P ingress at the Sc-terminated (010) face of ScSi, axes c < a < b, 1.7 P atoms/nm², from its most stable site on the surface to that 2.15 to 4.3 Å deep by r2SCAN+rVV10 + harmonic transition-state theory on rescaled rev-vdW-DF2 geometries and vibrations (remark: not checked against measurements; run without spin, though it may be magnetic; the saddle leads to a state with a displaced host atom) -> log₁₀ k (T = 200 °C, k in s⁻¹) -30.7, log₁₀ k (T = 300 °C, k in s⁻¹) -23.2, log₁₀ k (T = 400 °C, k in s⁻¹) -18.0
B at the coincidence interface of Cu(111) with O-terminated α-quartz SiO2(0001), one solute atom per 0.66 nm², matched at 4:1 surface cells, rotated by 0°, SiO2 strained by 2.8% and 2.8% by RPBE (remark: the same calculation in r2SCAN missed its lab check; an idealized interface, with no sites tried inside the SiO2; the fracture surfaces are metastable; the conductor would break within itself first; the bare oxygen-rich face may have a lower form) -> change in Griffith work of interfacial separation per solute atom (Rice-Wang, negative if embrittling), solute on the copper fracture surface 2.00 eV
cubic Y2O3, point defect Hf_Y, charge 0, spin 1/2, on the Y site with 6 O at a mean 2.28 Å, about C1 symmetry, nucleus: Hf with 6 O at 2.06 to 2.14 Å, part of the defect, 3.5 Å from the atom with the most spin by r2SCAN on HSE06 geometries -> spin density integrated over the atom's Voronoi cell 0.005 electrons
amorphous In-Zn-O with In:Zn = 1:5, Zn atom (bonded to 4 O; 3.87 Å from the defect) (the higher in coupling of 2 such) at interstitial H (charge +1; as a hydroxyl; nearest metals Zn at 2.4 Å, Zn at 2.4 Å, Zn at 2.6 Å, Zn at 2.6 Å and In at 2.7 Å) by HSE06 on r2SCAN geometries (remark: such values missed their lab check; a learned potential made the glass) -> ⁶⁷Zn NQCC (C_Q) 27.7 MHz
*Ta(CH3O)3(NH2) + *H → *Ta(CH3O)2(NH2) + *CH3OH step over N-terminated ε-phase TaN(10-11) by r2SCAN+rVV10//rev-vdW-DF2 (remark: the same calculation in rev-vdW-DF2 missed its lab check; a much lower path may exist; only an estimate, as no saddle converged) -> ΔE‡ from the separately adsorbed reactants 2.44 eV
non-crystalline In–Ga–Zn oxide with [In]:[Ga]:[Zn] = 1:2:1, Zn atom (bonded to 4 O; 2.49 Å from the defect) at interstitial H (charge -1; as a hydroxyl; nearest metals Zn at 2.5 Å, Zn at 2.5 Å, Ga at 2.6 Å, Ga at 2.6 Å and Ga at 2.9 Å) by LAK on r2SCAN geometries (remark: such values missed their lab check; a learned potential made the glass; metals trap two of the electrons, and in HSE06 such forms are almost never as stable as charge +1; includes a lasting rearrangement of the glass; the sign means little, as η is near 1) -> ⁶⁷Zn NQCC (C_Q) 10.8 MHz
OsAl in Pm-3m, No. 221, vacancy-mediated Zr diffusion, substituting for Al, as a complex with a vacant Al site by r2SCAN (remark: this method missed its lab check; an upper bound) -> E_a for diffusion at constant c_v 3.96 eV
hydroxylated α-Al2O3(0001), with 15.3 bridging OH per nm², reaction O-H* + Al2Cl6 → O-Al2Cl5* + HCl (first ligand exchange), 1.37 nm² cell by HSE06-D3(BJ)//r2SCAN+rVV10 (remark: r2SCAN+rVV10 missed its lab check on barriers; a barrierless path may exist; a higher saddle may lie on the way) -> forward barrier from the adsorbed state 1.21 eV, energy of the activated complex with the isolated reactants taken as zero -2.38 eV
OH-terminated m-ZrO2(-111) (4.5 bridging OH nm⁻²), Si atom (in ClH2Si; bonded to 2 H and Cl, and to 2 O of the surface) of the adsorbed product of the step O-H* + SiH2Cl2 → O-SiH2Cl* + HCl, surface coverage 0.75 nm⁻² by r2SCAN ΔSCF on r2SCAN+rVV10 geometries (remark: its lab check passed, but had no case like this; the product may have lower forms) -> Si 2p3/2 binding energy (referenced to the vacuum level of the adsorbate-free surface, calibrated to one measured line) 106.15 eV
hexagonal La2O3 in P-3m1, vanadium (V, which isn't a vacancy) on La's site, net spin 1 μB at charge +1 and 2 μB at charge 0 by HSE06 (remark: such values missed their lab check) -> spectral width of the emission at T = 0 K (e⁻ capture, initial q = +1) 0.58 eV
zinc- and zirconium-codoped wurtzite AlN, with 8.33% and 8.33% of cation sites occupied, respectively, film orientation (0001), biaxial strain +1%, one Al40Zn4Zr4N48 SQS, switching path: uniform, via layered hexagonal by r2SCAN+rVV10 -> mean anion–cation relative displacement 1.101 Å, effective charge of an anion over its travel -3.00 e
a shorted capacitor of polar (Pca21) Hf0.5Zr0.5O2 (001) between Mo(110) electrodes, 8 cation planes thick, ordered alloy, bcc Mo strained to fit the film, abrupt single-domain model, polarization counted from cubic fluorite, with W in place of the metal of the electrode's first plane at its top interface, polarized toward the top interface by LDA on r2SCAN+rVV10 geometries (remark: not checked against measurements) -> shift of the top interface's electron barrier from the unmodified interface's 0.47 eV
gaseous InF(OH)2, name: fluorodihydroxoindium by binary-encounter-Bethe (BEB) theory on G0W0 levels//ωB97X-D3(BJ) (remark: this method missed its lab check) -> total electron ionization (EI) cross-section maximum 9.28 Å²
a 3-atom Fe cluster on Rh(111), lowest form found, unreacted with the surface by RPBE (remark: the same calculation in r2SCAN+rVV10 missed its lab check) -> −E_form per atom of the adsorbed cluster, relative to isolated adatoms (positive = stable) 0.17 eV, energy required to detach a single atom from the cluster onto the bare surface as an isolated adatom 0.37 eV, energy per atom relative to the bulk metal 0.53 eV, E_b = (E_slab + n E_atom − E_cluster/slab)/n 3.73 eV
ZnO, S_O–N_O, energetically preferred configuration in each charge state by HSE06 (remark: its two charges lie on unlike sites or axes; not checked against measurements) -> thermodynamic transition level ε(0/-1) relative to the valence band maximum at a hydrostatic volumetric strain of -1.5% 1.673 eV, thermodynamic transition level ε(0/-1) relative to the valence band maximum at a hydrostatic volumetric strain of +1.5% 1.673 eV, defect level E(0/-1) − E_v, (001) biaxial strain of -2% 1.601 eV, defect level E(0/-1) − E_v, (001) biaxial strain of +2% 1.743 eV, (0/-1) charge transition level above the VBM at -1% strain under uniaxial stress along [100], most favorable defect orientation 1.646 eV, (0/-1) charge transition level above the VBM at +1% strain under uniaxial stress along [100], most favorable defect orientation 1.667 eV
Pd2Si in P-62m, Cl trapped at a vacancy of Si, the lowest of the inequivalent Si sites, Cl next to 9 Pd, including the vacancy's formation, Cl taken from HCl with release of H2, removed Si referred to the pure element by PBEsol on rescaled r2SCAN geometries (remark: not checked against measurements) -> energy of solution ΔE_sol (ZPE not included) 3.62 eV, E_sol incl. r2SCAN ZPE 3.60 eV
Ge4SeS3 in P-1, No. 2, point defect Pd_Ge, ordered alloy, 2i, first shell of 2 S plus 1 Se averaging 2.48 Å, optimal growth conditions for this defect, elemental-referenced chemical potentials -0.94 eV for Pd and 0 eV for Ge by r2SCAN+rVV10 with HSE06 band edges (remark: not checked against measurements) -> defect formation energy of the 0 charge state for E_F at the valence band edge 1.54 eV, defect formation energy of the -1 charge state for E_F at the valence band edge 2.13 eV, defect formation energy of the -2 charge state for E_F at the valence band edge 2.95 eV, formation energy with the Fermi level at midgap 1.32 eV
reaction Zr(N(CH3)2)3(Cp)* + H* → Zr(N(CH3)2)3* + CpH* on Si-terminated ZrSi2(021) (axes c < a < b) by r2SCAN+rVV10//rev-vdW-DF2 (remark: the same calculation in rev-vdW-DF2 missed its lab check; a much lower path may exist; only an estimate, as no saddle converged) -> ΔE‡ from the separately adsorbed reactants 2.07 eV
atomic Al adsorbed on Al-terminated Al3Ti(110) precovered with 5.7 Al(CH3) per nm², 1.4 nm² cell by rev-vdW-DF2 (remark: this method missed its lab check on clean surfaces; the layer rearranges into a lower form than its reference; the search may have missed a lower arrangement of the layer) -> ΔE_f (reference: Al(s)) -0.19 eV, change in E_ads with respect to the pristine surface (positive = less strongly bound) -0.21 eV
rutile GeO2 in P42/mnm, No. 136, Va_O–As_Ge, charge 0, spin 1/2, about Cs symmetry, nucleus: O with 3 Ge at 1.86 to 1.96 Å, 1.96 Å from the atom with the most spin, mean of 2 alike by r2SCAN on HSE06 geometries (remark: this charge is never the stable one) -> ¹⁷O quadrupolar coupling constant C_Q 7.67 MHz, spin density integrated over the atom's Voronoi cell 0.060 electrons
bare SnO2(110) in the rutile structure, ordered monolayer of the phosphonic acid C11H23O3P (R-PO(OH)2 → RPO3H* + H*, R = undec-10-enyl, H* on a surface anion), areal density 4.66 nm⁻², 2-molecule supercell by r2SCAN+rVV10 on rev-vdW-DF2 geometries (remark: not checked against measurements; sensitive to the slab's thickness; not every molecule is bonded to the surface; protons moved, so the layer isn't quite the equation's product) -> energy of reaction per attached molecule starting from the unfunctionalised substrate and the gas (negative if downhill) -3.67 eV
GaN, Sc_Ga–F_N, charge +2, atom: Sc with 3 N at 2.02 to 2.05 Å and 1 F at 2.09 Å, part of the defect by r2SCAN -> Sc Bader charge q (ground state) 1.90 e
CuZn in Pm-3m, No. 221, shear plane (112), shear direction [-1-11], remaining stresses zero by PBEsol (remark: so low a stress is rough, and there may be a later peak) -> shear force per unit deformed area at 1.4% shear strain 0.11 GPa, shear force per unit deformed area at 3.5% shear strain 0.32 GPa, shear force per unit deformed area at 4.4% shear strain 0.38 GPa, shear force per unit deformed area at 5.2% shear strain 0.41 GPa, shear force per unit deformed area at 6.1% shear strain 0.39 GPa, shear force per unit deformed area at 7% shear strain 0.36 GPa
amorphous GeSe2, reaction Se-Se + H2S → Se-SH + H-Se of one molecule with one Se-Se bond, mean over 3 typical bonds by r2SCAN+rVV10 (remark: barely checked against measurements; a learned potential made the glass; probably about 0.2 eV too low, to judge by coupled cluster on molecules; many such bonds gave no path; a higher saddle may lie on the way; at some sites a higher saddle may lie on the way) -> relative TS energy ΔE_TS (w.r.t. the gas-phase reactant and guest-free glass) 1.44 eV, activation barrier ΔE‡ referenced to the molecule's most stable precursor state at the bond 1.75 eV
P on Se's site in free-standing monolayer WSe2 (2H) under 2% biaxial tension by rev-vdW-DF2 (remark: such values missed their lab check) -> (+1/0) thermodynamic transition level above the valence band edge -0.36 eV, (+1/0) thermodynamic transition level below the conduction band edge 1.73 eV, (+1/0) transition level referenced to vacuum -5.76 eV, (0/−1) thermodynamic transition level above the valence band edge 0.51 eV, (0/−1) thermodynamic transition level below the conduction band edge 0.86 eV, (0/-1) transition level referenced to vacuum -4.90 eV
W in Im-3m, No. 229, Os substituting for W at a ⟨100⟩ edge dislocation, dislocation with b = ⟨100⟩ lying along ⟨011⟩ in the (011) slip plane, defect–image distance 8.9 Å along the line by PBEsol -> bulk value of the shortest Os bond length 2.74 Å, Löwdin charge of Os in the bulk 0.26 e
(101) surface of α-cristobalite SiO2 with 4.9 Q³ silanols/nm², band of the Si-O stretch of O bonded to Hf and Si (one mode per cell) at the reacting site after the step O-H* + Hf(MeCp)2Me(OMe) → O-Hf(MeCp)2(OMe)* + CH4, A_cell = 1.6 nm² by PBEsol (remark: such values missed their lab check in r2SCAN+rVV10; another conformer than in r2SCAN+rVV10; the product may have lower forms) -> harmonic frequency 1009 1/cm
single Au atom adsorbed at an A-type, square-microfaceted step of Hf(0001) by PBEsol -> energy at the lower step edge relative to the terrace -0.413 eV
Si(111) with a full layer of Br, one on each top Si atom, etch step (*Si)3SiBr + Cl(g) → Si-Cl-Si, with the radical bridging the two atoms whose bond has parted (Cl• breaking the Si-Si back bond), A = 1.15 nm² per surface cell by HSE06-D3(BJ)//r2SCAN+rVV10 with a CCSD(T) cluster correction (remark: this method missed its lab check on barriers; a higher saddle may lie on the way; a lower path may exist; any barrier to the etchant's arrival is left out; semilocal DFT tends to lower or remove radicals' barriers; the saddle covers only a later part of the step; the saddle covers only part of the step) -> reverse barrier from an intermediate 0.23 eV
Ti(CH3)Cl3 + SiH2Cl2 → Ti(SiHCl2)(CH3)Cl2 + HCl (silylation, gas phase) by CCSD(T)//ωB97X-D3(BJ) (remark: not checked against measurements; its basis overbinds saddles with such heavy atoms, so the barrier is probably too low) -> activation enthalpy ΔH‡ at 298 K for the singlet pathway from isolated reactants 189.0 kJ mol⁻¹
gas-phase abstraction TiCpCl3 + GeH3 → TiCpCl2 + GeH3Cl by r2SCAN-D4//ωB97X-D3(BJ) (remark: the same calculation in ωB97M-V missed its lab check on activation energies) -> enthalpy of the doublet transition state relative to the separated reactants at 298 K -9.2 kJ mol⁻¹
diamond-cubic Ge in Fd-3m, Ag on Ge's site, at the measured lattice, charge -2, spin 1/2, about Cs symmetry, nucleus: Ge with 4 Ge at 2.43 to 2.46 Å, 6.17 Å from the atom with the most spin by DD-PBE0 on HSE06 geometries (remark: probably depends on the cell's size; sensitive to the k-mesh; the isotropic part lacks core polarization) -> a_iso(⁷³Ge) -5.00 MHz, ⁷³Ge dipolar hyperfine constant T (A∥ = a_iso + 2T) -0.80 MHz